Calculated properties

Calculations on the Ta impurity in Al at T = 600 K with r2SCAN meta-GGA yield a lattice volume expansion per solute atom of 1.89 Å3.